formula & space group & system & theory & remark & enthalpy of formation [eV/atom] \\
\hline
AgInSn2 & C2/m & - & DFT-PBE & - & 0.06 \\
Cu$_{2}$Co$_{3}$Ni$_{3}$ & P$\bar{4}$m2 & - & SevenNet-l3i5 (machine-learned potential) & - & 0.05 \\
BaSrZr$_{2}$O$_{6}$ & P4/mmm & - & DFT (r2SCAN) & - & -3.62 \\
In$_{3}$Al$_{2}$As$_{3}$P$_{2}$ & R3m & - & DFT (r2SCAN) & - & -0.46 \\
Ti$_{2}$HfCN$_{2}$ & P3m1 & - & AM05 & doubtful: it includes the strain energy of another functional's geometry & -1.52 \\
orthorhombic NiGe & Pnma & - & DFT (LDA) & - & -0.31 \\
WTaS$_{4}$ & P$\bar{3}$m1 & - & PBE+D3(BJ) & - & -1.06 \\
MnFe$_{2}$Co$_{3}$ & Pmmm & - & DFT-PBEsol & doubtful & 0.04 \\
Sn$_{2}$Si$_{4}$C$_{5}$Ge & Pm & - & DFT (LDA) & doubtful: it includes the strain energy of another functional's geometry & 0.34 \\
MoSiC$_{2}$ & P6$_{3}$mc & - & PET-OMat-S (machine-learned potential) & - & 0.28 \\
TaTi$_{2}$RuO$_{8}$ & Pmmm & - & DFT (r2SCAN) & - & -2.73 \\
Cd$_{2}$Zn$_{5}$STe$_{6}$ & R3m & - & DFT-PBE & - & -0.45 \\
Ti$_{2}$N$_{2}$ClBr & Pmm2 & - & PBE+D3(BJ) & - & -1.57 \\
TaCoIr & Imma & - & AM05 & doubtful: it includes the strain energy of another functional's geometry & -0.33 \\
CuAlW$_{2}$O$_{8}$ & P2 & - & DFT-PBEsol & - & -2.12 \\
CsRbGeBr3I3 & C2 & - & WC & doubtful: it includes the strain energy of another functional's geometry & -1.10 \\
LaOBiS2 & P4/nmm & - & DFT (LDA) & - & -1.95 \\
Ba$_{2}$OS & R$\bar{3}$m & - & r2SCAN+rVV10 & doubtful: it includes the strain energy of another functional's geometry & -2.60 \\
CdSn$_{2}$ZnO$_{4}$ & Imm2 & - & MACE-MPA-0 (machine-learned potential) & - & -1.24 \\
bismuth antimonide & P6$_{3}$mc & - & rSCAN & - & 0.13 \\
MnFe$_{5}$Ni$_{6}$ & P4/mmm & - & MACE-MPA-0 (machine-learned potential) & - & -0.04 \\
Cu$_{2}$ClBr & P3m1 & - & DFT-PBE & - & -0.36 \\
Al3As2Sb & Imm2 & - & rev-vdW-DF2 & - & -0.40 \\
A15 Cr$_{3}$Pt & - & optimized from Pm-3n & AM05 & doubtful: it includes the strain energy of another functional's geometry & -0.02 \\